Relaxed structures from a DFT study of the aqueous equilibrium [Fe(C2H3O2)(H2O)5]⁺ + C2H3O2⁻ ⇌ [Fe(C2H3O2)2(H2O)4] + H2O; ligand, in any protonation state: acetate

They can include metastable forms and fragments. Learned potentials proposed many of the starting structures.

A dissolved species (4 C, 1 Fe, 14 H and 8 O atoms, quintet), relaxed in B3LYP-D4 in a continuum of water:
27
pbc="F F F"
Fe -0.425 -0.608 -0.218
O -1.544 2.516 -0.763
C -0.617 2.158 -1.536
C -0.098 3.124 -2.58
O -0.06 1.009 -1.497
H 0.956 3.357 -2.36
H -0.126 2.647 -3.571
H -0.68 4.054 -2.596
O 0.961 -1.895 2.609
C 1.355 -0.742 2.29
C 2.393 -0.04 3.138
O 0.926 -0.105 1.269
H 1.973 0.905 3.517
H 2.716 -0.664 3.981
H 3.262 0.218 2.512
O -2.039 0.472 0.797
O -0.884 -2.475 0.846
O 1.15 -1.713 -1.312
O -1.883 -1.304 -1.735
H -2.14 -2.233 -1.62
H 2.047 -1.358 -1.204
H -1.76 -2.471 1.26
H -2.922 0.106 0.636
H -0.224 -2.389 1.601
H -1.571 -1.239 -2.652
H 1.22 -2.652 -1.079
H -1.986 1.324 0.267

A dissolved species (4 C, 1 Fe, 12 H and 7 O atoms, quintet), relaxed in B3LYP-D4 in a continuum of water:
24
pbc="F F F"
Fe 0.168 -0.413 0.472
O -1.495 -1.722 0.798
C -2.328 -0.974 0.179
C -3.765 -1.412 0.068
O -1.931 0.116 -0.319
H -4.35 -0.717 -0.548
H -3.81 -2.424 -0.362
H -4.202 -1.466 1.078
O 1.162 1.233 -0.181
C 1.697 1.526 -1.31
C 2.3 2.907 -1.424
O 1.732 0.739 -2.287
H 2.782 3.057 -2.398
H 1.506 3.658 -1.286
H 3.033 3.057 -0.616
O 0.655 -1.488 -1.397
O 1.668 -1.543 1.514
O -0.28 0.581 2.381
H 1.105 -0.73 -1.877
H 1.338 -2.166 -1.281
H 1.925 -2.406 1.151
H 1.567 -1.677 2.47
H -0.95 1.282 2.33
H 0.472 0.982 2.846

A dissolved species (4 C, 1 Fe, 10 H and 6 O atoms, quintet), relaxed in B3LYP-D4 in a continuum of water:
21
pbc="F F F"
Fe -0.345 0.337 0.546
O -0.92 -1.674 0.692
C 0.27 -2.146 0.602
C 0.469 -3.635 0.639
O 1.238 -1.347 0.482
H 0.052 -4.035 1.577
H 1.531 -3.899 0.562
H -0.09 -4.097 -0.19
O -0.427 0.562 -1.754
C 0.363 1.533 -1.602
C 0.879 2.329 -2.768
O 0.74 1.85 -0.417
H 0.475 1.957 -3.718
H 0.604 3.387 -2.635
H 1.979 2.277 -2.785
O 0.161 0.817 2.56
O -2.27 1.227 0.766
H -2.751 1.111 1.602
H 1.079 0.687 2.846
H -2.924 1.084 0.063
H -0.114 1.672 2.929

A dissolved species (4 C, 1 Fe, 12 H and 7 O atoms, quintet), relaxed in B3LYP-D4 in a continuum of water:
24
pbc="F F F"
Fe -0.265 -0.035 0.09
O -0.002 -1.964 1.345
C 1.247 -1.875 1.164
C 2.19 -2.872 1.788
O 1.713 -0.913 0.472
H 3.061 -3.044 1.142
H 1.678 -3.82 2.003
H 2.554 -2.452 2.741
O 0.817 1.492 -1.04
C -0.234 2.135 -1.367
C -0.115 3.352 -2.249
O -1.362 1.725 -0.97
H 0.766 3.947 -1.969
H 0.028 3.014 -3.289
H -1.022 3.969 -2.203
O -0.08 1.174 1.914
O -0.466 -1.25 -1.726
O -2.343 -0.464 0.626
H -0.691 1.925 1.982
H -1.14 -0.957 -2.36
H -2.523 -1.406 0.778
H -0.638 -2.195 -1.586
H -0.179 0.687 2.747
H -2.995 -0.174 -0.032

A dissolved species with 12 outer waters (4 C, 1 Fe, 38 H and 20 O atoms, quintet), relaxed in B3LYP-D4 in a continuum of water:
63
pbc="F F F"
Fe 0.945 -0.376 -0.393
O 1.036 2.922 -1.367
C 1.862 2.205 -1.977
C 2.823 2.822 -2.967
O 1.957 0.932 -1.808
H 3.849 2.715 -2.58
H 2.777 2.273 -3.92
H 2.605 3.884 -3.133
O 1.712 -1.476 2.746
C 2.45 -0.552 2.296
C 3.507 0.046 3.195
O 2.33 -0.063 1.128
H 3.063 0.923 3.695
H 3.823 -0.667 3.967
H 4.371 0.392 2.612
O -0.177 1.319 0.335
O -0.105 -1.869 0.878
O 2.191 -2.045 -1.093
O -0.521 -0.839 -1.949
H -0.78 -1.782 -1.816
H 2.998 -1.688 -1.528
H -0.964 -1.59 1.258
H -1.171 1.297 0.307
H 0.538 -1.877 1.644
H -0.062 -0.802 -2.825
H 1.786 -2.669 -1.743
H 0.144 2.04 -0.274
O -3.813 3.562 1.266
H -3.168 3.718 2.003
H -4.682 3.519 1.694
O -2.842 1.165 0.44
H -3.288 2.02 0.665
H -3.151 0.855 -0.445
O -3.623 -2.45 -0.359
H -3.329 -2.045 0.49
H -4.436 -2.936 -0.155
O 0.044 2.087 2.985
H -0.206 1.243 3.427
H 0.048 1.848 2.028
O -0.636 -0.431 3.972
H -1.306 -0.66 3.297
H 0.184 -0.862 3.652
O -1.921 3.951 3.197
H -1.215 3.251 3.154
H -2.265 3.908 4.102
O -1.159 -3.419 -1.137
H -0.7 -3.106 -0.326
H -2.109 -3.241 -0.951
O 1.106 -0.446 -4.105
H 1.646 -1.229 -4.293
H 1.615 0.053 -3.43
O -2.621 -1.062 1.886
H -2.792 -0.176 1.464
H -3.305 -1.184 2.561
O 4.234 -0.523 -2.171
H 3.495 0.132 -2.137
H 4.423 -0.64 -3.114
O -3.279 -0.137 -1.928
H -2.314 -0.259 -2.055
H -3.547 -0.967 -1.475
O 0.983 -3.826 -2.829
H 0.83 -3.402 -3.687
H 0.114 -3.787 -2.372

A dissolved species with 12 outer waters (4 C, 1 Fe, 36 H and 19 O atoms, quintet), relaxed in B3LYP-D4 in a continuum of water:
60
pbc="F F F"
Fe 0.376 0.802 0.907
O -1.313 -0.556 1.036
C -2.169 0.287 0.581
C -3.585 -0.152 0.349
O -1.782 1.453 0.303
H -4.256 0.71 0.252
H -3.61 -0.728 -0.59
H -3.92 -0.817 1.157
O 1.275 2.63 0.449
C 1.544 3.175 -0.679
C 1.93 4.633 -0.658
O 1.479 2.557 -1.773
H 2.275 4.97 -1.643
H 1.049 5.225 -0.359
H 2.71 4.805 0.098
O 0.687 0.129 -1.14
O 2.019 -0.259 1.708
O -0.105 1.509 2.928
H 1.064 0.963 -1.538
H 1.286 -0.621 -1.377
H 2.262 -1.144 1.334
H 1.935 -0.385 2.681
H 0.209 2.436 3.052
H 0.362 0.967 3.601
O 2.152 -2.051 -1.887
H 2.923 -1.878 -2.448
H 1.56 -2.66 -2.411
O 1.202 -0.466 4.313
H 0.487 -1.135 4.129
H 1.544 -0.647 5.201
O -2.672 2.248 -2.233
H -2.407 2.103 -1.299
H -1.94 2.777 -2.627
O -1.456 -0.19 -2.894
H -2.01 0.606 -2.726
H -0.706 -0.089 -2.264
O 0.403 -4.008 1.843
H 1.196 -3.593 1.434
H -0.32 -3.847 1.196
O -0.763 -2.069 3.445
H -0.304 -2.796 2.957
H -1.098 -1.493 2.73
O 2.583 -2.697 0.688
H 2.494 -2.55 -0.29
H 3.476 -3.046 0.827
O 0.482 -3.705 -3.19
H -0.445 -3.401 -2.986
H 0.559 -3.656 -4.155
O -1.726 -3.153 0.244
H -2.554 -3.453 0.649
H -1.612 -2.222 0.558
O -1.99 -2.837 -2.503
H -1.951 -2.963 -1.527
H -1.905 -1.86 -2.633
O -0.522 3.617 -3.396
H 0.256 3.259 -2.913
H -0.407 3.32 -4.311
O 0.886 4.059 2.734
H 1.147 3.671 1.863
H 1.719 4.215 3.203
